With r2SCAN+rVV10, we obtain for SbAs₃Te₆(101̄) (P2₁/m) a surface energy per unit area of 0.27 J m⁻². Calculations on Er₂Zr₃Sn₄ (P2₁/c) with r2SCAN yield a bulk elastic modulus of 93 GPa. Calculations on ZnIn2GeN4 (I-42m) with evGW0 yield a calculated Eg of 1.67 eV. Calculations on Sr₈Y₃Cu₈CrNb₄O₃₂ (Cm) with r2SCAN+U (remark: the magnetic order is undecided) yield a highest magnetic moment on any atom of 2.52 Bohr magnetons, a magnetization of 0.05 T and an energetic preference for ferromagnetism over the lowest-lying alternative ordering of -131.2 meV per magnetic atom. With r2SCAN+rVV10, we obtain for ordered Hg₀.₇₅Cd₀.₂₅S (I4̄2m) a shear modulus of 14 GPa and an elastic modulus (E) of 38 GPa. With HSE06+D3, we obtain for BeAl₂SiN₄ (I4̄2m) a net magnetization of 0.00 Bohr magnetons per atom. With HSE06, we obtain for Sr₃Ta₄O₁₂F₂ (R3̄m) a calculated Eg of 4.98 eV. With r2SCAN, we obtain for Gd5Te7 (C2/m) (remark: the magnetic order is undecided) a net magnetization of 0.59 Bohr magnetons per atom. Calculations on Y₂Ga₇ (P3̄m1) with r2SCAN yield a mean atomic volume of 18.9 A^3/atom. With r2SCAN, we obtain for Pd₅InP(201) (P4/mmm) a surface energy per unit area of 1.53 J m⁻². With r2SCAN+rVV10, we obtain for KMgSb (P63/mmc) a density of 3.03 g/cm³, a signed distance to the hull of all other phases (positive above) of 128 meV atom⁻¹ and a cohesive energy (E_coh) of 2.46 eV atom⁻¹. With r2SCAN, we obtain for Pb₁₆PtZr₁₂Ti₃O₄₈ (P1) a shear modulus of 56 GPa and an elastic modulus (E) of 138 GPa.